Simulation summary

stannite Cu$_2$HgSnSe$_4$, biaxially strained by +2% in the (001) plane / r²SCAN / reflectivity at 589 nm 27.23 % / n at 589 nm 2.644 / k at 589 nm 1.120 / n at 193 nm 2.089 / k at 193 nm 1.696
ordered SrTa$_{0.5}$Nb$_{0.5}$NO$_2$ [P4bm] / r²SCAN / E$_{form}$ -2.63 eV/atom
Mn2NiAu3 [Cmmm] / PET-OMat-S (machine-learned potential) / bulk modulus B$_0$ 135 GPa
WAu$_2$Ni$_2$ [C2/m] / MACE-MPA-0 (machine-learned potential) / lowest optical-branch frequency at the BZ center (negative for an imaginary mode) 80.59 cm^-1
RhCu$_2$Al$_4$ [Cmmm] / HSEsol / bulk modulus B$_0$ 142 GPa
NbCo2Cu [I4/mmm] / PBEsol (remark: without LO-TO splitting) / highest phonon wavenumber at q = 0 (without LO–TO splitting) 242 cm^-1
HfCo$_2$NiSi$_5$ [P3m1], +0.8% axial strain in the [0001] direction / r²SCAN / calculated band-gap energy 0.00 eV
AuCdGa$_2$ [Cmcm] / PET-OMat-S (machine-learned potential) / VRH shear modulus G 11.41 GPa / Young's modulus E in the Hill approximation 32.13 GPa / ν (Hill average) 0.409 / polycrystalline longitudinal sound velocity 2.827 km/s / aggregate shear-wave velocity V$_S$ 1.111 km/s / Θ$_D$ (elastic) 137.7 K
BiSbSe$_2$Te [P3m1], at the lattice parameters of InSbSe$_2$Te / r²SCAN+D3(BJ) / average distance from each atom to its closest neighbor 2.899 Å / mean bond length between the Bi site and its 6 nearest neighbours 2.919 Å
ScAuSnS$_4$ [Imma] / r²SCAN / E$_{form}$ -0.97 eV/atom
Sn$_2$LaTaO$_6$ [R$\bar{3}$] / PBEsol / bulk modulus B$_0$ 79 GPa
MnFePtPd [Imm2] / MACE-MPA-0 (machine-learned potential) / VRH shear modulus G 70.93 GPa / Young's modulus E in the Hill approximation 185.3 GPa / maximum zone-centre vibrational frequency of the computational cell 221.9 cm^-1 / ν (Hill average) 0.306 / polycrystalline longitudinal sound velocity 4.631 km/s / aggregate shear-wave velocity V$_S$ 2.448 km/s